DFT results

With TM, we obtain for Hf2CB (I41/amd, No. 141) a density of states N(E) averaged over approximately EF ± 0.2 eV of 0.324 states/eV per atom.
With PET-MAD-S 1.6 (machine-learned potential), we obtain for NbVC (P4/nmm) a K0 of 241 GPa.
With r²SCAN, we obtain for MgZnGa4O8 (magnesium zinc gallium oxide) (F-43m, No. 216) an enthalpy of formation of -2.2 eV/atom.
Calculations on MgCuInTe2S (Cm, No. 8) with r²SCAN yield a V/N of 28 A^3/atom.
Calculations on NaLiSe (sodium lithium selenide) (P4/nmm, No. 129) with revPBE0 yield a calculated Eg^dir of 4.272 eV.
With MACE-MPA-0 (machine-learned potential), we obtain for LaLuTa2O8 (lanthanum lutetium tantalum oxide) (C2, No. 5) (remark: without LO-TO splitting) a highest optical phonon frequency at Γ of 785 cm-1.
With PBEsol, we obtain for ScZnRhO4 (scandium zinc rhodium oxide) (Imma, No. 74) (remark: doubtful) an εs of 16.
Calculations on diamond (C) (uniaxially strained by -2.4% along [111]) with PBEsol yield an E_strain of 13.09 meV atom⁻¹ and a uniaxial tensile stress (negative in compression) of -31.11 GPa.
With SevenNet-0 (machine-learned potential), we obtain for Zr3Ti3CuSe2 (zirconium titanium copper selenide) (P-62m, No. 189) a K0 of 108 GPa.
Calculations on Eu4AgAs (europium silver arsenide) (Cmmm, No. 65) with r2SCAN+D3(BJ) yield a lowest optical-branch frequency at the BZ center (negative for an imaginary mode) of 53.02 cm-1.
With N12, we obtain for Ti3TaN (titanium tantalum nitride) (Pm-3m, No. 221) (remark: without LO-TO splitting) a highest optical phonon frequency at Γ of 597 cm-1.
With r2SCAN+SOC, we obtain for the Sr-Ni-Zn-Al compound SrNi3ZnAl (P2/m, No. 10) a V/N of 16 A^3/atom.
Calculations on the Be-Cu compound BeCu2 (I4/mmm, No. 139) with r²SCAN yield a density of states N(E) averaged over approximately EF ± 0.2 eV of 0.249 states/eV per atom, a polarization-averaged intraband plasma energy of 8.713 eV, an intraband plasma energy for polarisation parallel to the basal plane of 9.105 eV, a c-axis unscreened plasma energy of 7.870 eV, a product of resistivity and electron mean free path, averaged over directions of 7.196 10⁻¹⁶ Ω m² and an in-plane ρλ product of 6.575 10⁻¹⁶ Ω m².
With r²SCAN, we obtain for the La-Rh compound LaRh (P21/m, No. 11) a V/N of 24 A^3/atom.
Calculations on the Hf-Zr-Au compound HfZrAu2 (P4mm, No. 99) with HSE06 yield an enthalpy of formation of -0.6 eV/atom.
Calculations on ZrTaSi (zirconium tantalum silicide) (Imma, No. 74) with HSE06 yield an enthalpy of formation of -0.5 eV/atom.
With SevenNet-0 (machine-learned potential), we obtain for Cu2MnSiSe4 (I-42m, No. 121) (+1.6% biaxial strain parallel to (001)) a V/N of 22 A^3/atom.
With PBEsol+DMFT, we obtain for NbTaB2 (niobium tantalum boride) (Pmc21, No. 26) a largest paramagnetic-state d-shell local moment at long times of 0.000 Bohr magnetons, a largest instantaneous d-shell magnetic moment of 1.677 Bohr magnetons and a ratio of the quasiparticle effective mass to the band mass of 1.036.
With PET-MAD-S 1.6 (machine-learned potential), we obtain for the La-Rh-Ag compound La2Rh2Ag (P2/m, No. 10) (+1.2% biaxial strain parallel to (001)) an E_strain of 2.766 meV atom⁻¹ and a mean biaxial stress (tension positive) of 1.564 GPa.
Calculations on Mg4S3Te (R3m, No. 160) with PET-OMAD-S (machine-learned potential) (remark: without LO-TO splitting) yield a highest optical phonon frequency at Γ of 374 cm-1.
With r²SCAN, we obtain for the Zr-Ir-Cu-Al compound ZrIrCuAl (F-43m, No. 216) an enthalpy of formation of -0.7 eV/atom.
With vdW-DF3-opt1, we obtain for the W-Nb-Mo-Al compound WNbMoAl (P4mm, No. 99) a density of states N(E) averaged over approximately EF ± 0.2 eV of 0.895 states/eV per atom.
Calculations on YNbGe (yttrium niobium germanide) (P4/nmm, No. 129) with WC (remark: doubtful: it includes the strain energy of another functional's geometry) yield an enthalpy of formation of -0.7 eV/atom.
With MACE-MPA-0 (machine-learned potential), we obtain for Na2Ge2O5 (C2/m, No. 12) a lowest optical-branch frequency at the BZ center (negative for an imaginary mode) of -115.5 cm-1.